With r2SCAN+rVV10, we obtain for a 5-layer stack of MoS2 in AbA CaC BcB CaC AcA stacking (sites labeled bottom to top, uppercase for anions and lowercase for cations) an interlayer spacing between layers 1 and 2 from the bottom (nearest atomic planes) of 3.101 Å, an interlayer spacing between layers 2 and 3 from the bottom (nearest atomic planes) of 3.092 Å, an interlayer spacing between layers 3 and 4 from the bottom (nearest atomic planes) of 3.092 Å and an interlayer spacing between layers 4 and 5 from the bottom (nearest atomic planes) of 3.119 Å.
With rev-vdW-DF2//r2SCAN+rVV10, we obtain for the reaction [CH2O3S]H* + RuO4 → [CH2O3S]ORuO2(OH)* at a full inhibitor layer of methanesulfonic acid (bound by MeSO3H + OH* → CH3SO3* + H2O; 3.4 per nm²) on a-SiO₂ slab with 4.1 surface OH per nm² (1.45 nm² surface unit cell) (remark: not checked against measurements; one patch of a glass that a learned potential made; the slab has a lower form) a reaction energy before product desorption, relative to the separated reactants of -0.83 eV.
With r2SCAN on r2SCAN+rVV10 geometries, we obtain for a surface Si atom (bonded to 3 Co and 3 Si, and to O of the adsorbate; 0.1 Å below the adsorbate-free surface's top heavy atom) beside intact adsorbed iPrOH on bare CoSi2(111), ending in a Si-Co-Si trilayer (coverage 0.91 per nm²) an atoms-in-molecules (AIM) charge on Si in the ground state of 0.89 e and a q_Bader(Si) with the core hole (hole charge included) of 0.06 e.
Calculations on the reaction Ga* + 3 F* + 2 SiCl4(g) → Ga vacancy + GaFCl2(g) + 2 SiFCl3(g) at a top Ga atom (originally bonded to 6 F) on GaF3(01-12) at its sixfold site (2.01 nm² cell) with ωB97M-V//r2SCAN+rVV10 (remark: r2SCAN+rVV10 missed its lab check on which materials etch) yield an overall reaction energy per atom removed of 2.52 eV.
Calculations on the reaction Si-CH3 + HF → Si-F + CH4 of one molecule with one Si-CH3 bond in amorphous porous organosilicate (SiCOH) with a 2:3 molar ratio of methyl groups to silicon (Si₂₇C₁₈O₄₅H₅₄ structural model) (for one representative 1.84 Å Si–C bond, attacked Si coordinated by 3 O and 1 C, leaving C by 3 H and 1 Si, at 111°, 111° and 111° to the breaking bond) with transition-state theory on r2SCAN+rVV10 (remark: not checked against measurements; the glass is a bond-switching model; no tunnelling or back reaction) yield a decadic logarithm of the kinetic prefactor in s⁻¹ with the zero-point vibrational term at 900 °C of 12.9.
Calculations on the aqueous-phase ligand substitution [Ca(H₂O)₈]²⁺ + H₃SiO₄⁻ → [Ca(H₃SiO₄)(H₂O)₆]⁺ + 2 H₂O (ligand, in any protonation state: silicate) with PBE0-D3(BJ)/SMD//B3LYP-D4 with 12 explicit outer waters (remark: the same calculation in ωB97M-V/SMD missed its lab check; the method's mean absolute error on like measurements is 2.2 log units) yield a log₁₀ K_bind (25 °C) of 3.3.
Calculations on a free-standing ZrO₂ slab (parent phase: polar orthorhombic Pca21, orientation: (101), cation layers: 8) (in-plane lattice biaxially strained by +1.5%, c is the polar axis, negative face decorated with H⁺ and positive face with OH⁻, each at 1 per 38 Å²) with r2SCAN on r2SCAN+rVV10 geometries (remark: not checked against measurements; sensitive to the arrangement of H) yield an E_vac(P+ face) − E_vac(P− face) of 1.47 eV.
Calculations on the reaction H* + H* → H2(g) (recombinative desorption) at neighbouring atoms of two dimers in one row (Si-H and Ge-H) on otherwise clean pseudomorphic Si₀.₅Ge₀.₅(001)-2×1 on Si (−2.0% in-plane strain) (surface cell area 2.36 nm²) with RPBE//r2SCAN+rVV10 (remark: not checked against measurements; one random arrangement of the alloy) yield a reaction energy ΔEr to the isolated products of 0.82 eV and a surface reaction energy excluding product desorption of 1.14 eV.
Calculations on the gas-phase dissociative electron attachment e⁻ + ZnEtF → ZnEt + F⁻ with CCSD(T)//ωB97X-D3(BJ) (remark: not checked against measurements) yield a thermochemical threshold at 0 K of 2.24 eV.
Calculations on Cl on O's site in amorphous InGaZnO4 (at an O site originally bonded to Ga at 1.82 Å, Zn at 2.01 Å, In at 2.11 Å) with DFT-HSE06 (remark: a learned potential made the glass; not checked against measurements; one site in one model; the ion has left its site, so it's more like an interstitial near a neutral vacancy) yield an E_CBM - E(+/−) of -0.50 eV.
With DD-r2SCAN, we obtain for a N_Al center in wurtzite aluminum nitride (total magnetization (μB): 0 for q = 0, 1 for q = -1, metastable minimum for q = -1) an E(0/−) - E_VBM of 3.29 eV and an E_CBM - E(0/−) of 3.36 eV.
With LAK ΔSCF on r2SCAN geometries, we obtain for an O atom (neighbours Ga at 1.90 Å (which has 5 O), In at 2.12 Å (5 O), In at 2.13 Å (6 O); 2.76 Å from the defect) at an O vacancy holding one H (charge +1; as H on metal; the missing O was bonded to 1 In and 2 Ga; nearest metals Ga at 1.8 Å, In at 2.2 Å, Ga at 2.3 Å, Ga at 3.4 Å and Ga at 3.7 Å) in amorphous InGaO_x (In/Ga = 1/5) (remark: not checked against measurements; a learned potential made the glass; without the cell's charged background, about 0.2 eV higher per unit of positive charge) an oxygen 1s core-level binding energy minus its mean value in the film without defects of -0.51 eV.
With RPBE + a Boltzmann size-effect model, we obtain for B2 rhodium aluminide (single-crystalline, specularity parameter p = 0, average over crystal orientations) (remark: not checked against measurements; its bulk resistivity comes from a calculation that missed its lab check) a line resistivity at 295 K (5 nm CD, aspect ratio 1) of 39.8 μΩ·cm, a line resistivity at 295 K (10 nm CD, aspect ratio 1) of 23.2 μΩ·cm, a line resistivity at 295 K (20 nm CD, aspect ratio 1) of 14.5 μΩ·cm and a line resistivity at 295 K (50 nm CD, aspect ratio 1) of 8.89 μΩ·cm.
Calculations on the elementary step Al(CH₃CH(CH₂)CH₃)3I* → Al(CH₃CH(CH₂)CH₃)2I* + CH₃CH(CH₂)CH₃* over the Al-terminated (110) surface of Al₃Ti with rev-vdW-DF2 (remark: this method missed its lab check) yield a forward barrier Ea,fwd, referenced to the adsorbed reactant of 0.94 eV.
With DFT-r2SCAN, we obtain for an In atom (bonded to 5 O at 2.07 to 2.29 Å) in amorphous 2:1:1 indium-gallium-zinc oxide (no defects, quench #5) (remark: such values missed their lab check, which had only other elements; a learned potential made the glass) a C_Q (e²qQ/h) of ¹¹⁵In of -215 MHz and an asymmetry parameter η of the electric field gradient tensor of 0.22.
Calculations on gaseous GaC3Cl2H9OSi in the saturated vapor over solid Ga2(OSiMe3)2Cl4 (molecular crystal, space group P21/c, Z = 2 in the primitive cell, hypothetical structure based on the Al analogue) with PBE0-D4//rev-vdW-DF2 (remark: the same calculation in rev-vdW-DF2 missed its lab check on differences between like compounds; melting and decomposition are ignored; this method overstates metal-organics' vapor pressures, on average over tenfold) yield a gas-phase mole fraction at the 1 Torr saturation temperature of 5e-11.